When the La-Lu pair (La_Hf–Lu_Hf) in monoclinic hafnia (charge -1, spin 1/2, about C1 symmetry, nucleus: O with 1 Hf at 2.07 Å, 1 O at 2.13 Å, 1 Lu at 2.14 Å and 1 La at 2.30 Å, with the most spin) is calculated with r2SCAN on HSE06 geometries (remark: this charge is never the stable one), the ¹⁷O nuclear quadrupole coupling e²Qq/h is -8.40 MHz and the N↑ − N↓ in the atom's Voronoi cell is 0.496 electrons. We ran r2SCAN on HSE06 geometries on a Pt-for-Hf substitution (Pt_Hf) in ordered Hf0.5Zr0.5O2 (#7) (polar orthorhombic phase, Hf and Zr in alternate (001) planes, charge -1, spin 1/2, about C1 symmetry, nucleus: O with 1 Pt at 2.07 Å, 1 Hf at 2.17 Å and 2 Zr at 2.18 to 2.27 Å, 2.07 Å from the atom with the most spin) and found that its ¹⁷O nuclear quadrupole coupling e²Qq/h is -4.09 MHz and its N↑ − N↓ in the atom's Voronoi cell is 0.013 electrons. We ran r2SCAN on HSE06 geometries on the Na-vacancy pair (Na_Mg–V_Mg) in MgO (magnesium oxide) (charge +1, spin 2, about C2v symmetry, nucleus: O with 5 Mg at 2.12 to 2.23 Å, 2.91 Å from the atom with the most spin, mean of 2 alike) and found that its ¹⁷O nuclear quadrupole coupling e²Qq/h is -10.6 MHz and its N↑ − N↓ in the atom's Voronoi cell is 0.607 electrons. We ran r2SCAN on HSE06 geometries on N on O's site next to interstitial Li in α-quartz SiO2 (P3221) (charge +1, spin 1/2, about C1 symmetry, nucleus: O with 2 Si at 1.59 to 1.62 Å, 2.75 Å from the atom with the most spin) and found that its ¹⁷O nuclear quadrupole coupling e²Qq/h is -4.92 MHz and its N↑ − N↓ in the atom's Voronoi cell is 0.031 electrons.